Computed values

intermediate of the gas-phase ligand exchange MoO2F2 + Al(N(CH3)2)3 → MoO2(N(CH3)2)F + Al(N(CH3)2)2F, singlet, with both the old and the new bonds by ωB97X-D3(BJ) => d(Mo–F) for the bond broken by the reaction 2.21 Å, Mayer bond order of the reaction's scissile Mo–F bond 0.29, d(Al–N) for the bond broken by the reaction 1.99 Å, Mayer bond order of the reaction's scissile Al–N bond 0.53, d(Mo–N) for the bond formed by the reaction 2.08 Å, Mo-N MBO (bond formed on reaction) 0.70